Computed values

formula & space group & case & functional & remark & result \\
\hline
H$_{2}$O(ads) → OH(ads) + H(ads) on Al-terminated Ni$_{2}$Al$_{3}$(10$\bar{1}$1) & - & - & rev-vdW-DF2 & - & TS O···H distance (bond cleavage) 1.28 angstrom; magnitude of the TS imaginary frequency with the slab atoms held fixed 1340 1/cm; Bader charge on the adsorbate in the transition state (net) -0.74 e; ZPVE correction to the forward barrier height -0.17 eV \\
single Rh atom adsorbed on the bare ($\bar{1}$11) surface of monoclinic ZrO$_{2}$ & - & unreacted with the surface & PBEsol & the same calculation in r2SCAN+rVV10 missed its lab check; rests on an intact structure that is metastable against reacting with the surface & energy gain on adsorption of an isolated atom, E(slab) + E(free atom) − E(adatom/slab) 3.29 eV \\
Ge (Fd-3m) with Zn on 1.56% of the Ge sites (6.8×10²⁰ cm⁻³) & - & periodic array of neutral dopants, at the undoped r2SCAN lattice, no spin-orbit coupling, conduction band edge taken at L & HSE06 on r2SCAN geometries & this method missed its lab check & band-filling shift of the absorption edge for as many holes in the rigid bands of the dopant-free host 0.883 eV; rigid-band m*$_{opt}$ of the dopant-free host at matched hole concentration 0.318 mₑ; unscreened ħω_p (undoped host, rigid bands, same hole concentration) 2.44 eV \\
Co & P6$_{3}$/mmc, No. 194 & under a constant hydrostatic tension of 2 GPa, in tension along [0001], other stresses relaxed, stress and strain counted from the hydrostatic state & PBEsol & - & lowest normal-mode frequency of a small supercell at tensile strain ε = 7.5% (centre-of-mass translations omitted, negative for an unstable mode) 2.37 THz; lowest normal-mode frequency of a small supercell at tensile strain ε = 10% (centre-of-mass translations omitted, negative for an unstable mode) 0.49 THz \\
monoclinic HfO$_{2}$(001) film on an amorphous SiO$_{2}$ substrate & - & Hf atom (bonded to 6 O at 1.90 to 2.42 Å; 2.1 Å from the defect's centre; 1.5 Å into the monoclinic HfO2 from the interface) at an O vacancy (charge 0; 3.4 Å into the monoclinic HfO2 from the interface) in a stack & r2SCAN ΔSCF on HSE06 geometries & atoms' shifts narrowly missed their lab check; one small model of the interface; the frozen core made Hf's shifts 21% too large in test molecules & Hf 4f binding energy shift with respect to the average peak position within the monoclinic HfO$_{2}$ without the defect -0.96 eV \\
amorphous In-Ga-Zn oxide (In:Ga:Zn = 1:4:1) & - & Ga atom (bonded to 4 O; 3.60 Å from the defect) at interstitial H (charge -1; as a hydroxyl; nearest metals Ga at 2.2 Å, Ga at 2.7 Å, Ga at 2.7 Å, Ga at 2.8 Å and In at 3.0 Å) & r2SCAN & such values missed their lab check; a learned potential made the glass; metals trap two of the electrons, and in HSE06 such forms are almost never as stable as charge +1; includes a lasting rearrangement of the glass; the sign means little, as η is near 1 & C_Q(⁷¹Ga) 7.7 MHz; quadrupole asymmetry parameter η 0.90 \\
Si_2O≡Si• dangling bond with added OH, near the Al$_{2}$O$_{3}$/Si(001) interface & - & 0.6 Å into the Si from interface 1, the upper (001) face of Si against Al2O3 & r2SCAN & one site in one model; the site was built around H, so may be tight; a lower structure may be missing; not checked against measurements & binding energy with respect to a gas-phase OH radical, positive when bound, with charge q = 0 before and after 5.00 eV; binding energy of OH (positive for bound) referenced to the free OH radical, E$_{F}$ at the valence-band maximum of Si 4.67 eV; energy released on binding a free OH radical, Fermi level at the middle of the Si band gap 5.00 eV; binding energy (positive if bound) relative to a free OH radical, Fermi level at the CBM of Si 4.91 eV \\
HfO$_{2}$ (polar orthorhombic Pca2₁) doped with Y on 6.25% of the cation sublattice and charge-balanced by vacancies on 1.56% of O sites & - & (111) film at +3% biaxial strain, one quasi-random Hf30Y2O63 cell, uniform polarization reversal with oxygen crossing the cation planes, through Pbcm & r2SCAN & not checked against measurements & polarisation switching barrier 197.6 meV per formula unit; ΔE(reversed − initial), same dopant site occupancy -3.3 meV per formula unit; switched charge density along c divided by two (P$_{s}$) 76.8 μC/cm² \\